Within r²SCAN+rVV10, the reaction Si-O + H2S → Si-SH + H-O of one molecule with one Si-O bond in H-containing amorphous SiOCN (11 at.% H, simulated as Si40O40N18C10H14) (for one representative 1.62 Å Si–O bond, attacked Si coordinated by 3 O and 1 N, leaving O by 2 Si, Si–O–Si angle 120°) (remark: barely checked against measurements; the glass is a bond-switching model; probably about 0.2 eV too low, to judge by coupled cluster on molecules; the attacked bond doesn't fully break) is found to have a ΔE‡ (relative to the separated gas molecule and glass) of 2.69 eV and an activation energy relative to the molecule's lowest-energy state next to the bond of 3.12 eV.
The ligand transfer F* + Zn(CH3)2 → CH3* + ZnF(CH3), which hands CH3 to a top In atom (originally bonded to 3 O and 3 F) on fluorinated (111) facet of bixbyite In2O3 carrying 3.4 F per square nanometre (surface area of 1.78 nm² per cell) was studied in ωB97M-V//r²SCAN+rVV10 (remark: r2SCAN+rVV10 missed its lab check on barriers; a higher saddle may lie on the way; the barrier may be largely the molecule's release from another site), where its transition-state energy relative to the separated reactants equals 0.23 eV and its reverse barrier from the adsorbed products equals 0.87 eV.
Within RPBE//r²SCAN+rVV10, the reaction O-H* + InMe3 → O-InMe2* + CH4 (first ligand exchange) on monoclinic HfO2(-111), hydroxylated with 2.3 nm⁻² terminal OH, 2.3 nm⁻² bridging OH and 2.3 nm⁻² H2O (A = 1.31 nm² per surface cell) (remark: r2SCAN+rVV10 missed its lab check on barriers) is found to have a transition-state energy relative to the separated reactants of 0.85 eV and a reverse barrier from the adsorbed products of 2.07 eV.
Within r²SCAN on r²SCAN+rVV10 geometries, the reaction S-S + CH3OH → S-OCH3 + H-S of one molecule with one S-S bond in amorphous GeS2 network (scissile homonuclear S–S bond of 2.06 Å, picked for low TS energy, attacked S bound to 1 S and 1 Ge, leaving S bound to 1 S and 1 Ge at an angle of 93° to the bond) (remark: barely checked against measurements; a learned potential made the glass; other bonds change too; probably about 0.2 eV too low, to judge by coupled cluster on molecules; the highest of 2 saddles; a higher saddle may lie on the way) is found to have a ΔE‡ (relative to the separated gas molecule and glass) of 2.49 eV and an activation energy relative to the molecule's lowest-energy state next to the bond of 2.35 eV.
Within rev-vdW-DF2 on r²SCAN+rVV10 geometries, the reaction Si-O + HBr → Si-Br + H-O of one molecule with one Si-O bond in amorphous MgSiO3 network (one site chosen for a low-lying TS, bond length 1.64 Å, attacked Si neighbors: 4 O, leaving O neighbors: 1 Si + 2 Mg, angles to the bond: 116°, 134°) (remark: barely checked against measurements; a learned potential made the glass; other bonds change too; probably about 0.2 eV too low, to judge by coupled cluster on molecules; the search is unsure in glasses with a metal; the highest of 2 saddles; a higher saddle may lie on the way) is found to have a ΔE‡ (relative to the separated gas molecule and glass) of 1.21 eV.
Within rev-vdW-DF2 on r²SCAN+rVV10 geometries, the reaction Ca-O + NH3 → Ca-NH2 + H-O of one molecule with one Ca-O bond in amorphous CaMgSi2O6 network (one representative site: d(Ca–O) = 2.41 Å, attacked Ca neighbors 7 O, leaving O neighbors 1 Si + 3 Ca, ∠Ca–O–X = 98°, 101°, 161° from this bond) (remark: barely checked against measurements; a learned potential made the glass; other bonds change too; probably about 0.2 eV too low, to judge by coupled cluster on molecules; the search is unsure in glasses with a metal; the attacked bond doesn't fully break; includes a lasting rearrangement of the glass) is found to have a ΔE‡ (relative to the separated gas molecule and glass) of 1.49 eV.
The reaction Al-O + NH3 → Al-NH2 + H-O of one molecule with one Al-O bond in amorphous Al2SiO5 network (representative scissile bond of 1.8 Å, attacked Al center 4-fold coordinated by O, departing O 3-fold by Al, angled 123° and 127° from that bond) was studied in r²SCAN on r²SCAN+rVV10 geometries (remark: barely checked against measurements; a learned potential made the glass; other bonds change too; probably about 0.2 eV too low, to judge by coupled cluster on molecules; the search is unsure in glasses with a metal; the attacked bond doesn't fully break), where its ΔE‡ (relative to the separated gas molecule and glass) equals 3.17 eV.
The reaction Y-O + H2 → Y-H + H-O of one molecule with one Y-O bond in amorphous Y2O3 network (one bond selected for low E_TS, r = 2.29 Å, CN(attacked Y) = 6 O, CN(leaving O) = 3 Y, θ(Y–O–Y) = 104° and 151° relative to the bond) was studied in rev-vdW-DF2 on r²SCAN+rVV10 geometries (remark: barely checked against measurements; a learned potential made the glass; probably about 0.2 eV too low, to judge by coupled cluster on molecules; the search is unsure in glasses with a metal; the attacked bond doesn't fully break), where its ΔE‡ (relative to the separated gas molecule and glass) equals 0.35 eV.